Calculations on Pt on Si's site in 4H-SiC [P63mc] (4H polytype, hexagonal (h) Si site, charge -1, 3 unpaired electrons, no free-carrier scattering, 1e20 defects/cm³, averaged over directions) with PBEsol (partly with r²SCAN force constants) + T-matrix and Boltzmann transport (remark: the same calculation in r2SCAN missed its lab check on dopants that give free carriers; the defect's scattering is probably a little low; leaves out scattering by the defect's spin or reorientation; from a small supercell, whose images affect the defect strongly) yield a lattice thermal conductivity at 300 K (with only the defect's force-constant change) of 261 W/(m K). With HSE06 (partly with r²SCAN force constants) + T-matrix and Boltzmann transport, we obtain for substitutional Sr on the Al site in α-aluminum(III) oxide [R-3c] (1E20 defects/cm3 of charge -1, Sr relaxes away from the ideal site, no phonon scattering by carriers, direction-averaged) (remark: the same calculation in r2SCAN missed its lab check on dopants that give free carriers; the defect's scattering is probably a little low) a lattice thermal conductivity at 300 K (free paths limited by boundaries to 20 nm) of 10.2 W/(m K), a lattice thermal conductivity at 300 K (free paths limited by boundaries to 100 nm) of 15.4 W/(m K) and a lattice thermal conductivity at 300 K (free paths limited by boundaries to 1000 nm) of 22.0 W/(m K).